First-principles data

Within GGA-PBEsol, lanthanum at the uranium position in URh2B2C [I4/mmm, no. 139] (11.1% La substitution) is found to have a DOS within ~0.4 eV of EF of 0.971 states/eV per atom, a spin polarisation near the Fermi level of 58.65 %, a total magnetization of the cell of 14.59 μB and a max. atomic spin moment ms of 1.590 μB. Within optB88-vdW, Sc3IrO [Cmcm, no. 63] is found to have a DOS within ~0.4 eV of EF of 0.773 states/eV per atom. Within r²SCAN, a (110) film of YScAgCu (approximately 10 Å thick, with La on the outermost Y sites) is found to have a workfunction of 2.92 eV. A neutral vacant niobium site in NbTeBr3 [P2/c, no. 13] (40 atoms per supercell) was studied in DFT-LDA (remark: doubtful), where its total magnetization of the cell equals 0.001 μB and its max. atomic spin moment ms equals 0.001 μB. MgCdTeSe [Cc, no. 9] was studied in GGA-PBEsol, where its average volume per atom equals 30.2 Å³/atom. the (001) Zr3Au2Zn4 surface [C2/m, no. 12] (t_film = 7.0 Å) was studied in optB88-vdW, where its workfunction equals 3.84 eV. Li substituting for B in chalcopyrite CuBSe2 [I-42d] (1 in 10) was studied in HSE, where its theoretical max. energy gap near EF equals 2.452 eV and its theoretical HOMO-LUMO gap equals 0.000 eV. Within MACE-MPA-0 (machine-learned potential), GaAl2PAs2 [C2/m, no. 12] is found to have an average volume per atom of 17.9 Å³/atom. Within HSE, a neutral vacant fluorine site in low-cristobalite BeF2 (48 atoms per supercell) is found to have a theoretical max. energy gap near EF of 6.040 eV, a theoretical HOMO-LUMO gap of 3.054 eV, a total magnetization of the cell of 1 μB and a max. atomic spin moment ms of 0.063 μB. Within r²SCAN, the (110) zircon DyVO4 surface (t_film = 5.0 Å) is found to have a max. atomic spin moment ms of 4.890 μB. the (110) Fr2TlRhF6 surface [Fm-3m, no. 225] (t_film = 6.5 Å) was studied in GGA-PBEsol, where its γ_surf equals 0.22 J/m^2. Neutral antisite copper on the arsenic sublattice in CaCuAs [I41md, no. 109] (30 atoms per supercell) was studied in SOGGA, where its DOS within ~0.4 eV of EF equals 0.321 states/eV per atom.